{"formula": "Ca₂(PO₄)I", "sg": "Pbcm", "case": "gap: G0W0, wavelength: 589, thickness: 500", "xc": "r2SCAN with independent particles and G0W0's gap, where absorption reaches 1 per μm", "photon energy at α = 1 × 10⁴ cm⁻¹ [eV]": 6.74}
{"formula": "gallium(III) arsenate", "sg": "P4̄2₁m", "case": "gap: HSE06, wavelength: 589, thickness: 500", "xc": "r2SCAN+rVV10 with independent particles and HSE06's gap, where absorption reaches 1 per μm", "photon energy at α = 1 × 10⁴ cm⁻¹ [eV]": 3.61}
{"formula": "Tb₂HfN₂S₂", "sg": "Cmce", "case": "gap: HSE06, wavelength: 589, thickness: 500", "xc": "r2SCAN with independent particles and HSE06's gap, where absorption reaches 1 per μm", "remark": "0.61 eV above the gap", "photon energy at α = 1 × 10⁴ cm⁻¹ [eV]": 2.74}
{"formula": "CuAlSiTe₄", "sg": "I4̄", "case": "gap: HSE06, wavelength: 589, thickness: 500", "xc": "r2SCAN+rVV10 with independent particles and HSE06's gap, where absorption reaches 1 per μm", "remark": "by direct transitions alone, 0.38 eV above the indirect gap", "photon energy at α = 1 × 10⁴ cm⁻¹ [eV]": 1.48}
{"formula": "Mg₂Au₃PaO₆", "sg": "C2/m", "case": "gap: HSE06, wavelength: 589, thickness: 500", "xc": "r2SCAN with independent particles and HSE06's gap, where absorption reaches 1 per μm", "photon energy at α = 1 × 10⁴ cm⁻¹ [eV]": 2.99}
{"formula": "B2AsP", "sg": "I-42d", "case": "gap: HSE06, wavelength: 589, thickness: 500", "xc": "r2SCAN+rVV10 with independent particles and HSE06's gap, where absorption reaches 1 per μm", "remark": "by direct transitions alone, 2.00 eV above the indirect gap", "photon energy at α = 1 × 10⁴ cm⁻¹ [eV]": 3.86}
{"formula": "Li₂CaO₂", "sg": "P3̄m1", "case": "gap: G0W0, wavelength: 193, thickness: 500", "xc": "r2SCAN with independent particles and G0W0's gap, where absorption reaches 1 per μm", "photon energy at α = 1 × 10⁴ cm⁻¹ [eV]": 7.74}
{"formula": "KZnP", "sg": "P-6m2", "case": "gap: HSE06, wavelength: 589, thickness: 500", "xc": "r2SCAN with independent particles and HSE06's gap, where absorption reaches 1 per μm", "remark": "by direct transitions alone, 0.14 eV above the indirect gap", "photon energy at α = 1 × 10⁴ cm⁻¹ [eV]": 1.71}
{"formula": "ScAlCO", "sg": "P6₃mc", "case": "gap: HSE06, wavelength: 589, thickness: 500", "xc": "r2SCAN+rVV10 with independent particles and HSE06's gap, where absorption reaches 1 per μm", "remark": "by direct transitions alone, 1.31 eV above the indirect gap", "photon energy at α = 1 × 10⁴ cm⁻¹ [eV]": 3.49}
{"formula": "antifluorite dilithium oxide", "case": "gap: G0W0, wavelength: 589, thickness: 500", "xc": "r2SCAN with independent particles and G0W0's gap, where absorption reaches 1 per μm", "remark": "by direct transitions alone, 0.52 eV above the indirect gap", "photon energy at α = 1 × 10⁴ cm⁻¹ [eV]": 8.72}
{"formula": "rock-salt magnesium monoxide", "case": "gap: G0W0, wavelength: 589, thickness: 500", "xc": "r2SCAN with independent particles and G0W0's gap, where absorption reaches 1 per μm", "photon energy at α = 1 × 10⁴ cm⁻¹ [eV]": 8.12}